Computed values

compound & symmetry & system & functional & remark & result \\
\hline
In4Se3S & P3m1 & - & PBE & - & hole mass (harmonic mean over directions) 0.154 m_e \\
Pb3Ti2SnO9 & Cm & - & PBE & - & hole mass (harmonic mean over directions) 0.605 m_e \\
W4Se5Te3 & Cm & ε_biax = +2.4% in the (100) plane, all other strains zero & PBE+D3(BJ) & - & hole mass (harmonic mean over directions) 0.894 m_e; energy relative to the unstrained cell 14.85 meV/atom; mean in-plane stress, positive in tension 4.445 GPa \\
Zn5SSe2Te2 & Imm2 & - & PBEsol & - & hole mass (harmonic mean over directions) 0.213 m_e \\
ScAlN2 & P2/m & - & PBEsol & - & hole mass (harmonic mean over directions) 0.425 m_e \\
CdHgPCl & Pmm2 & ε_biax = -1.2% in the (010) plane & PBEsol+D3 & doubtful & hole mass (harmonic mean over directions) 0.471 m_e \\
InBAl2N4 & P3m1 & - & PBE & - & hole mass (harmonic mean over directions) 0.674 m_e \\
ZrPtS4 & P2/m & ε_biax = +0.75% in the (100) plane & vdW-DF2 & - & hole mass (harmonic mean over directions) 0.654 m_e \\